* MgZn5S6 [P3m1], point defect I_S (site 4 of 6), 1 out of 18: PBE lattice constant a 3.916 Å, lattice constant c 19.37 Å, mean distance from the doped site to its 4 nearest neighbours 2.862 Å, change in volume per atom 3.906 %
* MgO [I4/mmm], point defect N_O, -1.2% biaxial strain in the (001) plane, 1/16 doping: PBE lattice constant a 2.967 Å, lattice constant c 4.311 Å, mean distance from the doped site to its 6 nearest neighbours 2.141 Å, change in volume per atom 0.674 %
* silver subfluoride (Ag2F) [P-3m1], C substituting for F, 25% C: PBEsol lattice constant a 3.026 Å, lattice constant c 5.441 Å, mean distance from the doped site to its 6 nearest neighbours 2.262 Å, change in volume per atom -0.037 %
* GaAlP2 [P3m1]: PBEsol lattice constant a 3.846 Å, lattice constant c 18.99 Å
* In3AlAs3Sb [R3m]: PBEsol lattice constant a 4.307 Å, lattice constant c 42.45 Å
* WC-type NbN, point defect W_Nb, 1 out of 18: r2SCAN lattice constant a 2.948 Å, lattice constant c 2.874 Å, mean distance from the doped site to its 6 nearest neighbours 2.192 Å, change in volume per atom -0.443 %
* molybdenite (MoS2) [P63/mmc], point defect Nb_Mo, +1.5% biaxial strain in the (0001) plane, 1/8 doping: PBE+D3(BJ) lattice constant a 3.195 Å, lattice constant c 11.89 Å, mean distance from the doped site to its 6 nearest neighbours 2.434 Å, change in volume per atom -0.956 %
* CoN [F-43m]: PBE lattice constant a 4.262 Å, density 6.259 g/cm³, mean distance to the nearest neighbour 1.845 Å, shortest distance between two atoms 1.845 Å [observed: a = 4.28 Å (zinc blende)]
* r-TiAl2, point defect Pb_Al (next to 6 Al and 6 Ti), 1 out of 16: PBE lattice constant a 4.002 Å, lattice constant c 24.56 Å, mean distance from the doped site to its 12 nearest neighbours 2.928 Å, change in volume per atom 2.802 %
* Mo2S3Se [P-6m2], point defect Cl_Se, 1 out of 6: rev-vdW-DF2 lattice constant a 3.188 Å, mean distance from the doped site to its 3 nearest neighbours 2.480 Å, change in volume per atom -0.831 %
* SnGeSi [P1], point defect Mg_Sn (next to 3 Ge and 1 Si), 1 out of 8: PBEsol lattice constant a 4.067 Å, lattice constant b 7.238 Å, lattice constant c 11.08 Å, mean distance from the doped site to its 4 nearest neighbours 2.609 Å, change in volume per atom -0.573 %
* SnGeO4 [Pc]: r2SCAN lattice constant a 5.182 Å, lattice constant b 7.781 Å, lattice constant c 5.026 Å